[transition-state theory on optB88-vdW//r2SCAN+rVV10] clean (111) surface of copper, reaction C2F3O2* → C2F3O* + O* at a full inhibitor layer of CF3COOH (bound by CF3COOH → C2O2F3* + ½ H2; 6.1 per nm²), 1.48 nm² supercell (remark: r2SCAN+rVV10 missed its lab check on layers' densities and losses; other bonds change too): log10 of the rate constant of the forward reaction in s⁻¹ (250 °C) = -8.8